Task: estimate the PBEsol + spin-orbit coupling result for TiTe4 [P4/mcc].
Answer: EPC constant λ 0.22, Σλ_ν/λ for the three lowest phonon branches (ν = 1–3) 37 %, superconducting T_c 0.00 K, T_c (anisotropic) 0.00 K, γ (with electron-phonon mass enhancement) 3.5 mJ/(K² mol of formula units) and density of states at the Fermi level for both spins 0.24 per eV per atom

Q: What does DFT (r2SCAN) give for orthorhombic Al5Ge [Cmmm]?
A: The EPC constant λ is 0.70, the Σλ_ν/λ for the three lowest phonon branches (ν = 1–3) is 42 %, the superconducting T_c is 4.2 K, the T_c (anisotropic) is 4.5 K, the superconducting transition temperature from the McMillan formula is 4.8 K and the Allen-Dynes superconducting critical temperature is 5.0 K.

Q: What does DFT (r2SCAN) give for orthorhombic Ca3Al2Ge2 [Immm]?
A: The EPC constant λ is 0.28, the Σλ_ν/λ for the three lowest phonon branches (ν = 1–3) is 16 %, the superconducting T_c is 0.00 K, the T_c (anisotropic) is 0.00 K, the γ (with electron-phonon mass enhancement) is 5.1 mJ/(K² mol of formula units) and the density of states at the Fermi level for both spins is 0.24 per eV per atom.

Task: estimate the DFT (r2SCAN) result for cubic LiAg2Ge [Fm-3m].
Answer: EPC constant λ 0.52, Σλ_ν/λ for the three lowest phonon branches (ν = 1–3) 56 %, superconducting T_c 0.67 K, T_c (anisotropic) 0.72 K, superconducting transition temperature from the McMillan formula 0.84 K and Allen-Dynes superconducting critical temperature 0.86 K

Q: What does DFT (r2SCAN) give for tetragonal Ir2NbAl [P4/mmm]?
A: The EPC constant λ is 0.55, the Σλ_ν/λ for the three lowest phonon branches (ν = 1–3) is 61 %, the superconducting T_c is 1.6 K, the T_c (anisotropic) is 3.7 K, the superconducting transition temperature from the McMillan formula is 1.8 K and the Allen-Dynes superconducting critical temperature is 1.8 K.

Q: What does DFT (r2SCAN) give for cubic Zr4Pd2N [Fd-3m]?
A: The EPC constant λ is 0.55, the Σλ_ν/λ for the three lowest phonon branches (ν = 1–3) is 19 %, the superconducting T_c is 1.2 K, the T_c (anisotropic) is 1.2 K, the superconducting transition temperature from the McMillan formula is 1.4 K and the Allen-Dynes superconducting critical temperature is 1.4 K.

Task: estimate the DFT (r2SCAN) result for tetragonal Pt4Si [P4/nmm].
Answer: EPC constant λ 0.29, Σλ_ν/λ for the three lowest phonon branches (ν = 1–3) 21 %, superconducting T_c 0.00 K, T_c (anisotropic) 0.00 K, γ (with electron-phonon mass enhancement) 7.0 mJ/(K² mol of formula units) and density of states at the Fermi level for both spins 0.46 per eV per atom

Task: estimate the PBEsol + spin-orbit coupling result for D022 TaPd3 [I4/mmm].
Answer: EPC constant λ 0.17, Σλ_ν/λ for the three lowest phonon branches (ν = 1–3) 33 %, superconducting T_c 0.00 K, T_c (anisotropic) 0.00 K, γ (with electron-phonon mass enhancement) 3.7 mJ/(K² mol of formula units) and density of states at the Fermi level for both spins 0.34 per eV per atom

Task: estimate the DFT (r2SCAN) result for C15 ZrW2.
Answer: EPC constant λ 0.21, Σλ_ν/λ for the three lowest phonon branches (ν = 1–3) 17 %, superconducting T_c 0.00 K, T_c (anisotropic) 0.00 K, γ (with electron-phonon mass enhancement) 3.3 mJ/(K² mol of formula units) and density of states at the Fermi level for both spins 0.39 per eV per atom
Experiment gives ZrW2 (Fd-3m) a superconducting temperature of 2.16 K.

Q: What does DFT (r2SCAN) give for LaAl4 [I4/mmm]?
A: The EPC constant λ is 0.53, the Σλ_ν/λ for the three lowest phonon branches (ν = 1–3) is 43 %, the superconducting T_c is 1.4 K, the T_c (anisotropic) is 1.4 K, the superconducting transition temperature from the McMillan formula is 1.6 K and the Allen-Dynes superconducting critical temperature is 1.7 K.

Q: What does PBEsol + spin-orbit coupling give for hexagonal V4AuGaC2 [P-6m2]?
A: The EPC constant λ is 0.21, the Σλ_ν/λ for the three lowest phonon branches (ν = 1–3) is 16 %, the superconducting T_c is 0.00 K, the T_c (anisotropic) is 0.00 K, the γ (with electron-phonon mass enhancement) is 10 mJ/(K² mol of formula units) and the density of states at the Fermi level for both spins is 0.44 per eV per atom.

Task: estimate the DFT (r2SCAN) result for tetragonal Zr2IrSi2 [P4/mbm].
Answer: EPC constant λ 0.35, Σλ_ν/λ for the three lowest phonon branches (ν = 1–3) 23 %, superconducting T_c 0.12 K, T_c (anisotropic) 0.17 K, superconducting transition temperature from the McMillan formula 0.14 K and Allen-Dynes superconducting critical temperature 0.14 K

Q: What does DFT (r2SCAN) give for tetragonal HoCuSb2 [P4/nmm]?
A: The EPC constant λ is 0.42, the Σλ_ν/λ for the three lowest phonon branches (ν = 1–3) is 30 %, the critical temperature for superconductivity with the 4f electrons treated as nonmagnetic is 0.21 K, the anisotropic superconducting T_c neglecting 4f magnetic moments is 0.34 K, the superconducting transition temperature from the McMillan equation without 4f moments is 0.26 K and the superconducting transition temperature from the Allen–Dynes equation without 4f moments is 0.27 K.

Q: What does DFT (r2SCAN) give for hexagonal Ca2PdGe3 [P6/mmm]?
A: The EPC constant λ is 0.28, the Σλ_ν/λ for the three lowest phonon branches (ν = 1–3) is 16 %, the superconducting T_c is 0.00 K, the T_c (anisotropic) is 0.00 K, the γ (with electron-phonon mass enhancement) is 3.9 mJ/(K² mol of formula units) and the density of states at the Fermi level for both spins is 0.21 per eV per atom.

Q: What does DFT (r2SCAN) give for orthorhombic Ca4PtGa3 [Pmm2]?
A: The EPC constant λ is 0.40, the Σλ_ν/λ for the three lowest phonon branches (ν = 1–3) is 31 %, the superconducting T_c is 0.17 K, the T_c (anisotropic) is 0.61 K, the superconducting transition temperature from the McMillan formula is 0.21 K and the Allen-Dynes superconducting critical temperature is 0.21 K.

Q: What does PBEsol + spin-orbit coupling give for tetragonal La6Sn3O2 [I4/mmm]?
A: The EPC constant λ is 0.30, the Σλ_ν/λ for the three lowest phonon branches (ν = 1–3) is 13 %, the superconducting T_c is 0.00 K, the T_c (anisotropic) is 0.00 K, the γ (with electron-phonon mass enhancement) is 16 mJ/(K² mol of formula units) and the density of states at the Fermi level for both spins is 0.49 per eV per atom.